First-principles data

compound  symmetry  method  remark  energy of mixing from Rb3TlCl4 and Cs3TlCl4 in the I4/mmm structure [meV/atom]
TlRb2CsCl4  I4/mmm  r2SCAN  doubtful: the cell and its end members may not have kept one structure  5.177